Calculated properties

Q: What does G0W0@r2SCAN + r2SCAN relaxation energies give for the Pb(Al) defect in AlGa7As8 in F-43m, No. 216 (ordered alloy) (remark: spin-orbit coupling matters here, and is left out; not converged with the cell's size; not checked against measurements)?
A: The (0/+1) defect level above the top of the valence band is 1.47 eV.

Task: estimate the DFT-HSE06 result for Co substituting for Hf in free-standing monolayer 1T-HfSe2 (remark: depends on the cell's size; a hybrid suits the metal reservoir poorly; not checked against measurements).
Answer: formation energy when neutral (from hcp Co and hcp Hf) 4.80 eV

Q: What does r2SCAN with semicore states give for an O atom (bonded to 4 Zn at 1.97 to 2.09 Å) in gallium zinc oxide (amorphous, 1 Ga per 5 Zn) (sample 3, generated by quenching, no defect introduced) (remark: such values missed their lab check; a learned potential made the glass)?
A: The NQCC C_Q for ¹⁷O is 2.35 MHz.

Task: estimate the DFT-r2SCAN result for F on C's site next to a vacancy of C in 4H-SiC in P63mc (on the hexagonal site of C and the quasi-cubic site of C, net spin 0 μB at charge +1 and 1 μB at charge 0, in a metastable form at charge 0) (remark: it has rearranged away from the named sites; such energies were too low in their lab check).
Answer: vertical transition energy for radiative electron capture, initial charge state +1 0.23 eV, vertical optical transition energy for electron ionization at q = 0 1.13 eV, vertical transition energy for radiative hole capture, initial charge state 0 1.48 eV and vertical absorption energy for exciting a valence band electron to the defect at charge +1 2.38 eV

Task: estimate the DFT-r2SCAN result for an O atom (bonded to 1 In and 3 Zn; 3.12 Å from the defect) at an O vacancy with one H 2.1 Å away (charge -1; as H on metal; the missing O was bonded to 2 In and 2 Zn; the metals nearest to the vacant site are Zn at 1.7 Å, In at 2.0 Å, Zn at 2.3 Å, In at 2.6 Å and Zn at 2.6 Å) in indium zinc oxide (amorphous, 1 In per 3 Zn) (remark: such values missed their lab check; a learned potential made the glass; it may ionize in a larger cell; metals trap two of the electrons, and in HSE06 such forms are almost never as stable as charge +1; the sign means little, as η is near 1).
Answer: NQCC C_Q for ¹⁷O -2.46 MHz and quadrupole asymmetry parameter η 0.95

Task: estimate the DD-RSH-CAM result for the Pt(i) defect in Si2CN4 (silicon carbodiimide nitride) in Aea2, No. 41 (remark: a lower state may be missing; this method missed its lab check on levels).
Answer: zero-phonon line energy E_ZPL for capture of an electron by the defect with charge +1 4.57 eV, E_rel (e⁻ capture at q = +1) 2.14 eV, mean energy of the phonons coupled to electron capture by a center of charge +1 61 meV, classical barrier for electron capture by multiphonon emission at a center of charge +1 0.69 eV, luminescence band maximum for radiative capture of an electron by the defect with charge +1 2.43 eV and emission FWHM at 300 K for electron capture in charge state +1 0.94 eV

Q: What does HSE06 on r2SCAN geometries give for a Ga atom (bonded to 4 O; 1.99 Å from the defect) at an O vacancy (charge +2; the missing O was bonded to 2 In and 1 Ga; nearest metals Ga at 2.0 Å, In at 2.3 Å, In at 2.6 Å, Ga at 2.9 Å and Ga at 3.7 Å) in indium gallium oxide (amorphous, 2 In per 1 Ga) (remark: such values missed their lab check; a learned potential made the glass)?
A: The ⁷¹Ga C_Q is -14.1 MHz.

Q: What does DFT-PBEsol give for Mn_2 cluster on the clean GaN(10-10) surface (most stable configuration found, no reaction with the surface) (remark: the same calculation in r2SCAN+rVV10 missed its lab check; the intact adatom is only metastable; a cluster changed between flat and heaped in this method)?
A: The energy gain per atom on clustering of isolated adatoms (positive if clustering is favourable) is 0.28 eV and the energy cost of splitting off one atom as an isolated adatom is 0.57 eV.

Task: estimate the r2SCAN+rVV10 result for a capacitor stack at 0 V (film: wurtzite Zn0.67Mg0.33O (0001), both electrodes: Zr (0001)) (d = 8 cation planes, chain-ordered alloy, hcp Zr electrode strained to the film, single polar domain, plane numbering starting from the interface P points away from) (remark: not checked against measurements; an interface reacted).
Answer: layer-resolved density of states at E_F for cation layer 1 0.15 per eV per cation, layer-resolved density of states at E_F for cation layer 2 0.016 per eV per cation, layer-resolved density of states at E_F for cation layer 3 0.010 per eV per cation, layer-resolved density of states at E_F for cation layer 4 0.0068 per eV per cation, layer-resolved density of states at E_F for cation layer 5 0.0034 per eV per cation and layer-resolved density of states at E_F for cation layer 6 0.0031 per eV per cation

Task: estimate the DFT-r2SCAN result for a Ga atom (bonded to 4 O; to 5 O without the defect; 3.85 Å from the defect) at interstitial H (charge -1; as H on metal; nearest metals Ga at 1.5 Å, Zn at 2.0 Å, Ga at 3.0 Å, Ga at 3.3 Å and Ga at 3.3 Å) in gallium zinc oxide (amorphous, 5 Ga per 1 Zn) (remark: such values missed their lab check; a learned potential made the glass; usually not the lowest form at this charge; includes a lasting rearrangement of the glass).
Answer: ⁷¹Ga C_Q 28.7 MHz and quadrupole asymmetry parameter η 0.23

Task: estimate the LC-ωPBE-D3(BJ)/SMD//B3LYP-D4 result for the aqueous Si–Ge oxidation reaction between H2O2 and the Si(OH)3–Ge(GeH3)3 molecular cluster model of SiGe (reactants plus 3 explicit H2O, etchant conc. 1 M, multistep oxidative route) (remark: this method missed its lab check; ωB97M-V's barriers for Ge and SiGe are far above those from measured etch rates).
Answer: ΔG‡(25 °C, largest rise from reactants or any earlier minimum) 103.9 kJ/mol and log10 k (Eyring, per bond, k in s⁻¹, 25 °C, 1 M etchant) -5.4

Task: estimate the ωB97M-V/SMD//B3LYP-D4 result for the Ge-H bond cleavage of cluster Ge(SiH3)3-H (SiGe model) by acid hydrolysis, H3O⁺(aq) (3 extra explicit H2O, [etchant] = 1 M, direct route, no adduct) (remark: this method missed its lab check; ωB97M-V's barriers for Ge and SiGe are far above those from measured etch rates).
Answer: ΔG‡(25 °C, largest rise from reactants or any earlier minimum) 151.1 kJ/mol, log10 k (Eyring, per bond, k in s⁻¹, 25 °C, 1 M etchant) -13.7 and base-10 logarithm of the second-order rate constant per bond in L/(mol·s) from the Eyring equation at 25 °C and infinite dilution -13.7

Q: What does PBE0-D3(BJ)//ωB97X-D3(BJ) give for the reactant complex of the gas-phase protolysis Ir(cod)Cp + HI → Ir(cod)I + CpH (singlet; cod: 1,5-cyclooctadiene) (remark: not checked against measurements)?
A: The enthalpy at 298 K with respect to the infinitely separated reactants is -31.7 kJ/mol.

Q: What does ωB97X-D3(BJ) give for the transition state for the gas-phase ligand-exchange reaction MoH3Cl + SiH4 → MoH4 + SiH3Cl (via the spin-triplet route)?
A: The d(Si–Cl) of the forming bond is 2.43 Å and the Mayer bond order of the forming Si-Cl bond is 0.57.

Q: What does rev-vdW-DF2 give for the surface reaction SiHCl3* → SiHCl2* + Cl* over Si-terminated NiSi2(111) with a preadsorbed Cl density of 8.7 per nm² (A = 1.15 nm²) (remark: this method missed its lab check on clean surfaces' barriers; the surface itself rearranges; the barrier may be too high, as the path starts above the reactants' lowest state; the layer rearranges into a higher form than its reference, and a lower one may exist)?
A: The E_a from the adsorbed reactant is 2.85 eV.

Q: What does PBEsol on HSE06 geometries give for the Ir(i) defect in m-hafnium oxide (charge +2, spin 1/2, about Ci symmetry, nucleus: Ir with 4 O at 2.01 to 2.03 Å and 2 Hf at 2.58 Å, part of the defect and with the most spin)?
A: The Voronoi spin population of the atom is 0.690 electrons.